Simulation summary

PtMn3O8 (R-3m), at a temperature of 600 K by r²SCAN+U+rVV10 => cubic-to-harmonic force ratio in percent at classical thermal displacements 19, percentage of the inverse lifetime of heat-carrying phonons due to four-phonon collisions 6, Wigner coherence term as a percentage of total κ_L 2
V2OF4 (C2/c), at a temperature of 600 K by r²SCAN+U => cubic-to-harmonic force ratio in percent at classical thermal displacements 26, percentage of the inverse lifetime of heat-carrying phonons due to four-phonon collisions 10, Wigner coherence term as a percentage of total κ_L 16
spinel cadmium thioindate, at a temperature of 300 K by DFT (r2SCAN) => cubic-to-harmonic force ratio in percent at classical thermal displacements 19, percentage of the inverse lifetime of heat-carrying phonons due to four-phonon collisions 10, Wigner coherence term as a percentage of total κ_L 6
Sr2Ga2SiO7 (P21), at 300 K by DFT (r2SCAN) => cubic-to-harmonic force ratio in percent at classical thermal displacements 16, percentage of the inverse lifetime of heat-carrying phonons due to four-phonon collisions 11, Wigner coherence term as a percentage of total κ_L 15
paradamite (Zn2AsO5H), at a temperature of 300 K by DFT (r2SCAN) => cubic-to-harmonic force ratio in percent at classical thermal displacements 18, percentage of the inverse lifetime of heat-carrying phonons due to four-phonon collisions 11, Wigner coherence term as a percentage of total κ_L 13
beta-BiCsS2, at a temperature of 300 K by r²SCAN+rVV10 => cubic-to-harmonic force ratio in percent at classical thermal displacements 22, percentage of the inverse lifetime of heat-carrying phonons due to four-phonon collisions 17, Wigner coherence term as a percentage of total κ_L 33
ordered Ba0.5Ca0.5Ga2O4 (Imm2), at a temperature of 300 K by DFT (r2SCAN) => cubic-to-harmonic force ratio in percent at classical thermal displacements 18, percentage of the inverse lifetime of heat-carrying phonons due to four-phonon collisions 12, Wigner coherence term as a percentage of total κ_L 13
Ti2V4O9 (P-3c1), at 600 K by r²SCAN+U => cubic-to-harmonic force ratio in percent at classical thermal displacements 22, percentage of the inverse lifetime of heat-carrying phonons due to four-phonon collisions 6, Wigner coherence term as a percentage of total κ_L 13